First-principles data

Within BEEF-vdW, cubic LiNbPbRu in F-43m, No. 216 is found to have an electron effective mass of 0.41 m_e. Within hybrid DFT (HSE06), orthorhombic ordered Si0.5Ge0.5O2 in P2221, No. 17 (2 + 2 superlattice) is found to have an electron effective mass of 0.56 m_e. Na2SrCaSb2 in P-4m2 (3 + 3 superlattice) was studied in hybrid DFT (HSE06) (remark: doubtful), where its electron effective mass equals 0.56 m_e. Within hybrid DFT (HSE06), Ca2SiGeO6 in Fm-3m (1 + 1 superlattice) is found to have an electron effective mass of 0.32 m_e. Within DFT (PBEsol), BeHgSi2As4 in I-4 (remark: doubtful) is found to have an electron effective mass of 0.27 m_e. CaSn2S3 in P-3m1 was studied in DFT-LDA (remark: doubtful: the gap is so narrow that the bands may be inverted), where its electron effective mass equals 0.17 m_e. rhombohedral ordered LiLuPdSi0.5Ge0.5 in R3m, No. 160 (2 + 2 superlattice) was studied in DFT (PBEsol), where its electron effective mass equals 0.38 m_e. Within TASK, orthorhombic CaCsMgRbSb2 in Pmm2, No. 25 (1 + 1 superlattice) is found to have an electron effective mass of 0.31 m_e. RhBiS in P213 was studied in DFT (r2SCAN), where its electron effective mass equals 0.46 m_e. SrCdBiH in P4/nmm was studied in mTASK, where its electron effective mass equals 0.19 m_e. tetragonal C2CuK in P4/mmm, No. 123 was studied in DFT (PBEsol), where its electron effective mass equals 0.53 m_e. Within DFT (PBEsol), tetragonal AgAuGa2S4 in I-4, No. 82 (1 + 1 superlattice) is found to have an electron effective mass of 0.07 m_e. Within TASK, tetragonal CaCs2MgSb2 in P-4m2, No. 115 is found to have an electron effective mass of 0.37 m_e. CaAsH in R3m was studied in DFT (r2SCAN), where its electron effective mass equals 0.36 m_e. Within DFT (PBEsol), CaSeO4 in I41/a is found to have an electron effective mass of 0.54 m_e. Within GAM, tetragonal ordered Sc0.5In0.5N in P-421m, No. 113 (2 + 2 superlattice) is found to have an electron effective mass of 0.41 m_e. K2ZrTiO6 in P2/m (2 + 2 superlattice) was studied in DFT (PBEsol), where its electron effective mass equals 1.46 m_e. chalcopyrite cadmium silicon diarsenide was studied in DFT (r2SCAN), where its electron effective mass equals 0.08 m_e. tetragonal Al2LaO6Y in P4/mmm, No. 123 (1 + 1 superlattice) was studied in TASK, where its electron effective mass equals 0.55 m_e. Within DFT (PBEsol), hexagonal HMgPSr in P-6m2, No. 187 is found to have an electron effective mass of 0.34 m_e. Within optB88-vdW, rhombohedral ordered MgZr0.5Ti0.5O3 in R3, No. 146 (1 + 1 superlattice) is found to have an electron effective mass of 2.28 m_e. monoclinic Al2PtRh2Ti2 in P21/m, No. 11 (2 + 2 superlattice) was studied in HISS+SOC, where its electron effective mass equals 2.18 m_e. Within EV93, orthorhombic copper(I) dicyanamide in Cmcm, No. 63 is found to have an electron effective mass of 0.48 m_e. wurtzite-derived Mg2N3Sb was studied in DFT (PBEsol), where its electron effective mass equals 0.19 m_e.